{"compound": "ordered As0.5P1.5Bi", "space_group": "Cm, monoclinic", "method": "r2SCAN+D3(BJ)", "mean bond length at the P site for 3-fold coordination [Å]": 2.418, "mean bond length at the Bi site for 3-fold coordination [Å]": 2.699}
{"compound": "InB3P2Sb2", "space_group": "C2, monoclinic", "method": "r2SCAN", "mean bond length at the P site for 3-fold coordination [Å]": 2.031}